Simulation summary

Formula, Space group, Case, Method, Remark, Result
Si-terminated hexagonal MoSi2(10-11) surface with one Si atom 4.5 Å below it replaced by Mg, -, -, BEEF-vdW on rescaled rev-vdW-DF2 geometries, the same calculation in rev-vdW-DF2 missed its lab check on pure metals, "substitution energy E_sub (Mg on the Si site, elemental solid reference states) 1.37 eV"
clean Al(111), -, "reaction F* + SiF3* → SiF4 (ligand's removal by a reducing agent's fragment; following SiF4 → SiF3* + F*; the grafted Si is bonded to one Al of the surface), surface supercell of 1.10 nm²", transition-state theory on RPBE//r2SCAN+rVV10, not checked against measurements; the reference surface isn't in its lowest form, log10[k(100 °C)/s⁻¹] 7.0; log10[k(200 °C)/s⁻¹] 8.0; log10[k(300 °C)/s⁻¹] 8.7; log10[k(400 °C)/s⁻¹] 9.1
"fluorinated wurtzite ZnO(10-10) slab, 11.9 F per nm²", -, "Cl atom (bonded to Hf, and to Zn of the surface) of intact adsorbed HfCl4, adsorbed at an areal density of 0.75/nm²", HSE06 ΔSCF on r2SCAN+rVV10 geometries, "its lab check passed, but had no case like this; the surface is metastable, as it has a lower form; at best metastable, as a reacted form is lower; a bond of the surface opens", "Cl 2p3/2 binding energy (referenced to the vacuum level of the adsorbate-free surface, calibrated to one measured line) 205.96 eV"
clean Si(001)-2×1, -, "reaction B2H6(g) → BH3* + BH3* (dissociative adsorption; the two halves go to opposite ends of two neighbouring dimers) at whichever two nearby dimer atoms give the lowest path (bare Si and bare Si), 2.36 nm² cell", HSE06-D3(BJ)//r2SCAN+rVV10, not checked against measurements, reaction energy relative to the separated reactants -1.31 eV
GaAs, F-43m, "interstitial O at the As core of the 30° Shockley partial, Burgers vector 1/6⟨112⟩, line along ⟨110⟩, glide plane (111), core structure: glide set, with its core atoms paired along the line, one defect per 16.0 Å of line", HSE06 on r2SCAN geometries, not checked against measurements, "most stable charge state at the dislocation core with the Fermi level at mid-gap 0.00 e; stable q (bulk site, EF − EV = Eg/2) 0.00 e; core-site defect level (0/-2) above bulk Ev 0.78 eV; charge transition level ε(0/-2) in the bulk, relative to the VBM 1.26 eV"
gaseous Ti(PH2)Br3, -, -, ωB97X-D3(BJ), -, electric dipole moment 0.74 D
hydrogen-free a-SiOC containing 9 at.% carbon (Si42C10O64 cell), -, "reaction Si-C + CH3OH → Si-OCH3 + H-C of one molecule with one Si-C bond, at one 1.92 Å bond picked as typical, with the attacked Si bonded to 2 O and 2 C, and the leaving C to 4 Si at angles of 100°, 110° and 113° to the bond, with the molecule beside it, before it reacts", r2SCAN+rVV10, the glass is a bond-switching model, Si–C distance (attacked atom to leaving atom) 1.93 Å; distance between the attacked Si and the O of the molecule 4.63 Å; distance between the O of the molecule and the transferred H 0.97 Å; interatomic distance between the departing C and the migrating H 4.15 Å
amorphous In-Zn mixed oxide with a molar In-to-Zn ratio of 5:1, -, "In atom (bonded to 5 O; 2.51 Å from the defect) at an O vacancy (charge +2; the missing O was bonded to 3 In; nearest metals In at 2.3 Å, In at 2.5 Å, In at 3.0 Å, In at 3.6 Å and In at 3.7 Å)", r2SCAN meta-GGA, "such values missed their lab check, which had only other elements; a learned potential made the glass; includes a lasting rearrangement of the glass", ¹¹⁵In quadrupolar coupling constant C_Q 303 MHz; EFG asymmetry parameter η 0.37
reaction Cu(acac)2* → Cu(CH3C(O)CHC(CH2)O)(acac)* + H* on Al-terminated θ-CuAl2(001), -, acac: acetylacetonate, harmonic transition-state theory on rev-vdW-DF2, this method missed its lab check on barriers; the surface itself rearranges; it probably has a faster way to split, log10 of the forward rate constant in s⁻¹ at 200 °C 3.1; log10 of the forward rate constant in s⁻¹ at 300 °C 4.9; log10 of the forward rate constant in s⁻¹ at 400 °C 6.2
a shorted capacitor of polar (Pca21) ZrO2 (001) between B-ended TiB2(0001) electrodes, -, "8 cation planes thick, AlB2-type TiB2 strained to fit the film, abrupt single-domain model, polarization counted from cubic fluorite", PBEsol with a finer k-mesh on r2SCAN+rVV10 geometries, the same calculation in r2SCAN+rVV10 missed its lab check; includes any change in the interface's bonding, ΔΦB for electrons (P away from electrode − P toward electrode) -0.63 eV
partially F-terminated AlN(0001) (three F to every four top Al atoms), -, "surface Al atom (bonded to F and 3 N; 1.7 Å below the adsorbate-free surface's top heavy atom; one of 5 alike) beside intact adsorbed SiH2Cl2, adsorbed at an areal density of 1.00/nm²", r2SCAN ΔSCF on r2SCAN+rVV10 geometries, "its lab check passed, but had no case like this; the slab has an unscreened polarization field; at best metastable, as a reacted form is lower; a bond of the surface opens", Al 2p3/2 final-state shift vs. the substrate line 0.43 eV
alpha-Al2O3, R-3c, interstitial P, r2SCAN meta-GGA, the guest may have taken a host atom's site, dNN(P–Al) at q = -3 2.08 Å
amorphous Ga-Zn mixed oxide with a molar Ga-to-Zn ratio of 1:2, -, "17 non-hydroxyl O atoms (those within 4 Å of the defect) at an O vacancy holding two H (charge +2; as one H on metal and a hydroxyl; the missing O was bonded to 1 Ga and 3 Zn; nearest metals Ga at 1.7 Å, Zn at 2.1 Å, Zn at 2.3 Å, Zn at 2.9 Å and Ga at 3.4 Å)", r2SCAN meta-GGA, "not checked against measurements; a learned potential made the glass; without the cell's charged background, about 0.2 eV higher per unit of positive charge", mean initial-state chemical shift in O 1s binding energy with respect to the same sites in the defect-free host 0.28 eV
C, "Fd-3m, cubic", "Be–O defect pair (Be(C)–O(C)), q = +1, S = 1/2, approximate Cs symmetry", DD-PBE0 on HSE06 geometries, -, summed spin population Σρ(Be) 0.11 electrons; summed spin population Σρ(C) 0.88 electrons; summed spin population Σρ(O) 0.01 electrons
"Si2H6 adsorbed on aminated monoclinic HfO2(001), with 3.8 bridging NH2 and 3.8 bridging OH per nm²", -, molecularly adsorbed at 0.95 per nm², r2SCAN+rVV10, "the surface is metastable, as it has a lower form", "adsorption-induced change in vacuum level, ΔE_vac 0.07 eV"
MgO, Fm-3m, "Pd on Mg's site, charge +2, no free-carrier scattering, 1e20 defects/cm³", PBEsol (partly with r2SCAN force constants) + T-matrix and Boltzmann transport, the same calculation in r2SCAN missed its lab check on dopants that give free carriers; the defect's scattering is probably a little low, mean phonon-defect scattering rate τ⁻¹ at a frequency of 2 THz 1.2 ns⁻¹; mean phonon-defect scattering rate τ⁻¹ at a frequency of 3 THz 8.3 ns⁻¹; mean phonon-defect scattering rate τ⁻¹ at a frequency of 4 THz 45 ns⁻¹; mean phonon-defect scattering rate τ⁻¹ at a frequency of 6 THz 170 ns⁻¹; mean phonon-defect scattering rate τ⁻¹ at a frequency of 8 THz 90 ns⁻¹; mean phonon-defect scattering rate τ⁻¹ at a frequency of 12 THz 170 ns⁻¹